Simulation summary

hydroxylated w-ZnO(10-10), 3.0 OH_t + 3.0 OH_b + 3.0 H2O per nm², surface O atom (bonded to H and Zn, and to Mg of the adsorbate; accepting an H bond from O; 0.1 Å below the adsorbate-free surface's top heavy atom) beside the adsorbed product of the step O-H* + MgCp2 → O-Mg(C5H5)* + CpH, coverage 0.75 per nm²
functional: PBEsol ΔSCF on r2SCAN+rVV10 geometries
remark: its lab check passed, but had no case like this; the product may have lower forms
BE(O 1s) relative to E_vac of the surface prior to adsorption (single-line experimental calibration): 536.34 eV
O 1s core-level shift with respect to the substrate line: 1.29 eV

Ga vacancy plus 3 H near the interface of Al2O3 on GaN(0001), 0.8 Å into the GaN from interface 1, the Ga face, (0001), of GaN against Al2O3
functional: HSE06 hybrid DFT
remark: one site in one model; the defect moves or rebonds away from this site; includes a wider rearrangement of the stack; an unsure charge correction; its depth differs with its charge; this method missed its lab check
(+6/+5) charge transition level above the VBM of GaN: 0.36 eV
(+5/0) charge transition level above the VBM of GaN: 0.61 eV

adsorbate-free Mo(110) surface, ordered monolayer of the phosphonic acid C11H26NO3P (R-PO(OH)2 → RPO3H* + ½ H2, R = 11-aminoundecyl), 4.09 molecules per nm², 2 per cell
functional: BEEF-vdW on rev-vdW-DF2 geometries
remark: this kind of calculation missed its lab check; such changes were mostly too negative
work function change upon coating: -2.75 eV

hexagonal lanthanum oxide (space group #164), Zr replacing La complexed with an O self-interstitial, charge +2, at a 6-fold site of O, C1 symmetry, local vibrational mode: the only one found about its light atoms, mainly a stretch of O-O
functional: r2SCAN meta-GGA
remark: its lab check passed, but had no case like this
isotopic shift in harmonic frequency when the defect's ¹⁶O is replaced by ¹⁸O: -27.2 1/cm
ν_harm(¹⁸O) − ν_harm(¹⁶O) for substitution of one oxygen atom 1.37 Å from the O of the defect: -29.1 1/cm

SiO2(101) (α-cristobalite, 4.9 single silanols/nm²), band of the O-H stretch of weakly hydrogen-bonded OH bonded to Si (2 modes per cell) at the reacting site before the step B-O-H* + HfCl4 → B-O-HfCl3* + HCl (earlier: BCl3 binds at O-H and loses Cl as HCl, then H2O replaces the grafted group's Cl with OH, releasing HCl (twice)), 1.6 nm² cell
functional: GGA-PBEsol
remark: such values missed their lab check in r2SCAN+rVV10
harmonic vibrational frequency (intensity-weighted average): 3568 1/cm

In-Ga-Zn oxide (amorphous, 4:1:1 metal atomic ratio), In atom (bonded to 6 O; to 5 O without the defect; 2.51 Å from the defect) at interstitial H (charge -1; as a hydroxyl; nearest metals In at 2.4 Å, Ga at 2.5 Å, In at 2.5 Å, In at 2.6 Å and Zn at 2.7 Å)
functional: r2SCAN meta-GGA
remark: not checked against measurements; a learned potential made the glass; it may ionize in a larger cell; metals trap two of the electrons, and in HSE06 such forms are almost never as stable as charge +1; includes a lasting rearrangement of the glass; without the cell's charged background, about 0.2 eV higher per unit of positive charge; with the core hole its sign may differ
initial-state contribution to the In 1s binding energy shift from the average over In atoms in the defect-free film: 0.13 eV
In 1s binding energy shift in the initial-state approximation, relative to the same atom without the defect: 0.10 eV

AbC BcA-stacked ZrSSe/PtSe2 heterobilayer with ZrSSe on top, ordered Se-Zr-S from the bottom, sites lettered from the bottom, anions in capitals, strained to a common lattice
functional: rev-vdW-DF2 with spin-orbit coupling
remark: not checked against measurements
valence band maximum with respect to the top-side vacuum level, at 0.21 of the Γ→K distance: -5.655 eV
fraction of the VBM state localized on layer 1 from the bottom: 88 %
fraction of the VBM state localized on layer 2 from the bottom: 12 %
conduction band minimum at M relative to the top vacuum level: -5.343 eV
projected weight of the lowest-energy conduction band state on layer 1 from the bottom: 1 %
projected weight of the lowest-energy conduction band state on layer 2 from the bottom: 99 %

Y substituting for Ru in amorphous Ru80P20, mean over sites
functional: r2SCAN meta-GGA
remark: this method missed its lab check; a learned potential made the glass; only 1 site gave a value; sites were chosen for an easy hop of the host's atom
difference in vacancy-mediated diffusion activation energy from Ru self-diffusion, taken as barrier difference less vacancy binding energy: -0.51 eV

a shorted capacitor of polar (Pca21) Hf0.5Zr0.5O2 (001) between RuAl(110) electrodes, 8 cation planes thick, ordered alloy, CsCl-type RuAl strained to fit the film, abrupt single-domain model, polarization counted from cubic fluorite, with 1/2 O removed and 1/2 F added for each outermost cation at its top interface, polarized toward the top interface
functional: PBEsol on r2SCAN+rVV10 geometries
remark: the same calculation in HSE06 missed its lab check
electron barrier height for polarization directed away from the interface: 1.43 eV
electron Schottky barrier height with polarization pointing toward the interface: 1.96 eV
hole Schottky barrier height with polarization pointing away from the interface: 2.62 eV
hole injection barrier at the electrode to which the polarization points: 2.09 eV

carbon-doped oxide (SiCOH) with one CH3 for every three Si (amorphous Si30C10O55H30 model), reaction Si-CH3 + HBr → Si-Br + CH4 of one molecule with one Si-CH3 bond, at one 1.83 Å bond picked for a low transition state, with the attacked Si bonded to 3 O and 1 C, and the leaving C to 3 H and 1 Si at angles of 110°, 110° and 112° to the bond, with the molecule beside it, before it reacts
functional: r2SCAN+rVV10
remark: the glass is a bond-switching model
d(Si–C) between the attacked and leaving atoms: 1.83 Å
separation between the Si under attack and the incoming molecule's Br: 4.18 Å
d(Br_molecule–H_transferred): 1.43 Å
internuclear distance r from the migrating H to the leaving-group C: 2.85 Å

indium gallium zinc oxide (space group #160), Ir replacing In, ordered model, neutral, 1e20 defects/cm³, averaged over directions
functional: HSE06 (partly with r2SCAN force constants) + T-matrix and Boltzmann transport
remark: the same calculation in r2SCAN missed its lab check; the real, disordered material conducts heat much less well
κL at 200 K: 39.8 W/mK
κL at 400 K: 16.6 W/mK
κL at 600 K: 10.4 W/mK

initially bare Si(111), with adatoms and rest atoms (2×2), after adsorbing 7.8 Cl per nm², 1.53 nm² cell
functional: r2SCAN+rVV10
remark: a rebuilt layer, which a real surface needn't reach; from a provisional projection
back-bond strength as mean ICOHP before modification, Si–Si bonds that stay intact at surface Si bonding to 1 added Cl: -5.07 eV
mean ICOHP per intact Si–Si back bond in the modified surface, surface Si carrying 1 added Cl: -5.54 eV

TiAl (space group P4/mmm), free-standing 1.27 nm thick (110) film, indices of the four-atom cell, 9 atomic layers, both faces Al-terminated, 300 K, current along [1-10]
functional: RPBE on rescaled r2SCAN geometries
remark: not checked against measurements; a lower magnetic state may have been missed
ballistic conductance normalised to width: 10.5 G₀/nm
area-specific ballistic conductance G_bal/A: 0.637 ×10¹⁵ S/m²
ballistic conductance per unit area normalised by its bulk value: 0.757
conductivity relative to bulk at the same constant relaxation time: 0.636

reaction Ru(dmbd)(CO)3* → Ru(dmbd)(CO)2* + CO* on Ru(10-15) precovered with 5.9 NH per nm², 1.69 nm² cell, dmbd: 2,3-dimethylbutadiene
functional: harmonic transition-state theory on rev-vdW-DF2
remark: this method missed its lab check on clean surfaces' barriers; the layer rearranges into a higher form than its reference, and a lower one may exist; an adsorbed state may be short-lived; the barrier may be far too high, as the path may not begin at the reactant's lowest pose; the search may have missed a lower arrangement of the layer; the barrier may be far too high, as the top wasn't joined to the reactant; no saddle, as the path falls straight to the products; may be too fast, as any rise to the separated fragments isn't counted
log10 of the rate constant of the forward reaction in s⁻¹ at 200 °C: 7.7
log10 of the rate constant of the forward reaction in s⁻¹ at 300 °C: 8.8
log10 of the rate constant of the forward reaction in s⁻¹ at 400 °C: 9.5

W on Ga's site with added H near the interface of amorphous Al2O3 on β-Ga2O3(-201), 7.0 Å into the β-Ga2O3 from interface 1
functional: HISS
remark: one site in one model; the passivant doesn't stay bonded at the defect; not checked against measurements
passivation reaction energy (negative if exothermic) exchanging atoms with H2 molecules (Fermi level at mid-gap of β-Ga2O3): -0.14 eV

4-layer stack of WSi2N4 in AbBcBbA CaAbAaC AbBcBbA BcCaCcB stacking, sites lettered from the bottom, anions in capitals
functional: optB86b-vdW
remark: not checked against measurements
interplanar spacing across the van der Waals gap between layers 1 and 2 from the bottom: 2.988 Å
interplanar spacing across the van der Waals gap between layers 2 and 3 from the bottom: 2.989 Å
interplanar spacing across the van der Waals gap between layers 3 and 4 from the bottom: 2.988 Å

S diffusion along the Cu(111)/Ru(0001) coincidence interface, matched at 13:12 surface cells, rotated by 16.1°, Ru strained by -2.7% and -2.7%
functional: RPBE
remark: the same calculation in r2SCAN missed its lab check; an idealized interface
Q ∥ [-101] (incl. any defect formation): 1.26 eV
Q ∥ [1-21] (incl. any defect formation): 1.26 eV
change in diffusion activation energy from bulk to boundary (direction of lowest activation energy): -0.02 eV
ΔQ + E_seg for the direction of lowest activation energy, with ΔQ = Qgb − Q_bulk: -0.67 eV

Hf_Al near the a-HfO2/a-Al2O3 interface, 1.1 Å into the amorphous Al2O3 from interface 1, at a site bonded to 5 O
functional: HSE06 hybrid DFT
remark: one site in one model; this method missed its lab check
isotropic 177Hf hyperfine splitting constant of the atom bearing the most spin density, in the 0 charge state: 184.9 MHz

wurtzite aluminum nitride, Hf replacing Al, net spin 0 μB at charge +1 and 1 μB at charge 0
functional: DD-r2SCAN
remark: such values missed their lab check
vertical emission energy for recombination of a conduction band electron with the defect in charge state +1: 0.33 eV
E_opt (vertical), electron photoionization to the conduction band from charge 0: 2.38 eV
vertical luminescence energy for valence-band hole capture, initial defect charge 0: 4.27 eV
vertical optical ionization energy, hole to the valence band, initial charge state +1: 6.31 eV

clean (-111) surface of monoclinic ZrO2, ordered monolayer of the amine C6H7N (R-NH2 → RNH2*, R = phenyl), 2.25 molecules per nm², 1 per cell
functional: BEEF-vdW on rev-vdW-DF2 geometries
remark: this kind of calculation missed its lab check; such changes were mostly too negative
WF shift vs. uncoated substrate (flat-band vacuum-level step): -1.12 eV

bare CaO(100) surface, reaction Ca(OCH3)2* + 2 H* (on O) → Ca vacancy holding 2 H + Ca(OCH3)2(g) at a top Ca atom (originally bonded to 5 O), 1.37 nm² cell
functional: RPBE//r2SCAN+rVV10
remark: not checked against measurements
ΔE_des of the etch product: 2.55 eV

bare Cu(100) slab, C atom (bonded to 2 C and N, and to Cu of the surface) of intact adsorbed aniline, coverage 0.99 per nm²
functional: r2SCAN on r2SCAN+rVV10 geometries
ground-state partial charge on C from Bader analysis: 0.32 e
atoms-in-molecules (AIM) charge on C with the core vacancy present and its charge counted: -0.87 e
number of electrons gained by the adsorbate on core-hole formation from Bader analysis, which overestimates the charge transfer: 0.90

tetragonal (P42/nmc) Hf0.5Zr0.5O2 with Y on 6.25% of the cation sites and P on 6.25% of the cation sites, stress-free, one quasi-random Hf14Zr14Y2P2O64 cell
functional: r2SCAN+rVV10
remark: the tetragonal cell is distorted, and is tetragonal only on average
effective coordination of Y atoms: 7.4
average bond length lav of Y: 2.305 Å
effective coordination of Hf atoms: 6.3
average bond length lav of Hf: 2.119 Å
effective coordination of Zr atoms: 6.4
average bond length lav of Zr: 2.137 Å

SiCl3/Si-terminated Mo3Si(110) with an Cl precoverage of 4.4 nm⁻², 1.35 nm² cell
functional: rev-vdW-DF2
net adsorbate charge (Bader partitioning of the electron density): -0.44 e
adsorbate-induced work function change: 0.22 eV
highest harmonic wavenumber of the adsorbate: 490 1/cm